compound; case; functional; remark; result
hydroxylated m-HfO2(-111) (2.3 terminal OH/nm², 2.3 bridging OH/nm²); "reaction Hf(NMe2)4 → Hf(NMe2)3* + NMe2* (Hf(NMe2)4 = tetrakis(dimethylamido)hafnium) at a full inhibitor layer of (dimethylamino)trimethylsilane (bound by SiMe3(NMe2) + H* → SiC3H9* + C2H7N; 3.1 per nm²), 1.31 nm² slab cell, gas phase at 10 Pa"; transition-state theory on ωB97M-V//r2SCAN+rVV10; "not checked against measurements; from a constrained structure, not a true saddle; the final products' energy is unknown; with estimated vibrations"; "base-10 logarithm of the per-site net rate in s⁻¹ at 150 °C, assuming no competing reactions -52.3; base-10 logarithm of the per-site net rate in s⁻¹ at 250 °C, assuming no competing reactions -44.0; base-10 logarithm of the per-site net rate in s⁻¹ at 350 °C, assuming no competing reactions -38.3"
bare Cu(111) surface; "reaction [C4H9S]* + SiH(NMe2)3 → NMe2* + [C4H9S]SiH(NMe2)2 (SiH(NMe2)3 = tris(dimethylamino)silane) at a full inhibitor layer of butanethiol (bound by BuSH → C4H9S* + ½ H2; 6.1 per nm²), less one molecule per cell,, 1.48 nm² surface unit cell"; rev-vdW-DF2//r2SCAN+rVV10; "not checked against measurements; from a constrained structure, not a true saddle"; "energy of the transition state with respect to the separated reactants 3.16 eV; reaction barrier from the adsorbed state 3.59 eV"
TiN(111) terminated by a full O overlayer where the next N plane would sit, with one H per three O; reaction O-H* + Ru(PhEt)(Et-chd) → O-Ru(PhEt)(Et-chd·H)* (Ru(PhEt)(Et-chd) = (1-ethyl-1,4-cyclohexadiene)(ethylbenzene)ruthenium), 0.93 nm² surface unit cell; r2SCAN+rVV10; "this method missed its lab check on barriers; a higher saddle may lie on the way"; energy of the transition state with respect to the separated reactants 0.33 eV
bare W(110) surface; "reaction Mo(NtBu)2(NMe2)2 → Mo(NtBu)2(NMe2)* + NMe2* (Mo(NtBu)2(NMe2)2 = bis(tert-butylimido)bis(dimethylamido)molybdenum) at a full inhibitor layer of aniline (bound by aniline → C6H6N* + ½ H2; 2.7 per nm²), less one molecule per cell,, 1.48 nm² slab cell, gas phase at 10 Pa"; transition-state theory on rev-vdW-DF2//r2SCAN+rVV10; "not checked against measurements; an unconfirmed saddle; with estimated vibrations"; log10 of the first-order rate constant for reaction of the adsorbed species, in s⁻¹, at 250 °C -0.5
Ru(0001), with a full layer of H in fcc hollows; reaction RuCp2 → Ru(C5H5)* + C5H5* (RuCp2 = bis(cyclopentadienyl)ruthenium), 1.01 nm² cell, gas at 10 Pa; transition-state theory on r2SCAN+rVV10; "this method missed its lab check on sticking probabilities; another reaction may be faster; the product can fall back, so it assumes a further step that takes 1 s; the saddle covers only part of the step; the saddle may be that of another motion; with estimated vibrations"; "base-10 logarithm of the per-site net rate in s⁻¹ at 150 °C, assuming no competing reactions -17.1; base-10 logarithm of the per-site net rate in s⁻¹ at 250 °C, assuming no competing reactions -15.2; base-10 logarithm of the per-site net rate in s⁻¹ at 350 °C, assuming no competing reactions -14.8; base-10 logarithm of the per-site net rate in s⁻¹ at 450 °C, assuming no competing reactions -14.5"
Si(100)-(2×1), with one Cl on each dimer atom; reaction Cl* + Si3H8 → SiH3* + SiH2(SiH3)Cl, 1.18 nm² cell; rev-vdW-DF2//r2SCAN+rVV10; "not checked against measurements; other bonds change too"; "final-state energy with products adsorbed, relative to reactants at infinite separation -0.52 eV; ΔE_rxn (separated reactants → separated products) -0.24 eV; desorption energy of the gaseous by-product 0.29 eV"
dried non-crystalline SiO2 featuring exposed, strained Si sites and free OH groups at an areal density of 1.4 nm⁻²; reaction HfCl4 → HfCl3* + Cl*, 1.45 nm² slab cell, gas phase at 10 Pa; transition-state theory on ωB97M-V//r2SCAN+rVV10; "r2SCAN+rVV10 missed its lab check on sticking probabilities; one patch of a glass that a learned potential made; other bonds change too; the slab has a lower form; with estimated vibrations"; "base-10 logarithm of the per-site net rate in s⁻¹ at 150 °C, assuming no competing reactions -2.1; base-10 logarithm of the per-site net rate in s⁻¹ at 250 °C, assuming no competing reactions 0.7; base-10 logarithm of the per-site net rate in s⁻¹ at 350 °C, assuming no competing reactions 1.5; base-10 logarithm of the per-site net rate in s⁻¹ at 450 °C, assuming no competing reactions 1.3"
hydroxylated wurtzite ZnO(0001), with 5.6 bridging OH per nm²; "reaction O-[C3H9Si]* + Hf(NMe2)4 → O-Hf(NMe2)3* + [C3H9Si]NMe2 (Hf(NMe2)4 = tetrakis(dimethylamido)hafnium) at a full inhibitor layer of (dimethylamino)trimethylsilane (bound by SiMe3(NMe2) + H* → SiC3H9* + C2H7N; 2.8 per nm²), less one molecule per cell,, 1.44 nm² cell, gas at 10 Pa"; transition-state theory on r2SCAN+rVV10; "not checked against measurements; an unconfirmed saddle; the polar slab has an unscreened field; with estimated vibrations"; "log₁₀ of the Arrhenius prefactor for the surface reaction starting from the adsorbed state, in s⁻¹, at 250 °C 13.1; log10 of the first-order rate constant for reaction of the adsorbed species, in s⁻¹, at 250 °C -1.5"
a-Si3N4 with 4.3 NH2/nm² and 4.3 NH/nm²; "reaction N-H* + MoCp2H2 → N-MoH(C5H5)2* + H2 (MoCp2H2 = bis(cyclopentadienyl)dihydridomolybdenum) at a full inhibitor layer of acetic acid (bound by AcOH + NH2* → C2H3O2* + NH3; 4.3 per nm²), less one molecule per cell,, 1.16 nm² slab cell, gas phase at 10 Pa"; transition-state theory on ωB97M-V//r2SCAN+rVV10; "not checked against measurements; a structure isn't fully relaxed; from a constrained structure, not a true saddle; its edge-sharing tetrahedra may be unusually reactive; one patch of a glass that a learned potential made; the slab has a lower form; with estimated vibrations"; log10 of the first-order rate constant for reaction of the adsorbed species, in s⁻¹, at 250 °C -22.6
hexagonal La2O3(0001) surface with a hydroxyl density of 10.0 OH/nm²; "reaction [C4H9S]* + Ru(tmm)(CO)3 → [C4H9S]Ru(tmm)(CO)2* + CO (Ru(tmm)(CO)3 = tricarbonyl(trimethylenemethane)ruthenium) at a full inhibitor layer of butanethiol (bound by BuSH + OH* → C4H9S* + H2O; 5.8 per nm²), less one molecule per cell,, 1.20 nm² surface unit cell"; r2SCAN+rVV10; "not checked against measurements; a higher saddle may lie on the way; a spectator ligand has slipped on or left its metal; an unconfirmed saddle; other bonds change too; the slab has a lower form; the surface has many forms, and lower ones may exist"; "energy of the transition state with respect to the separated reactants 2.66 eV; reaction barrier from the adsorbed state 3.29 eV"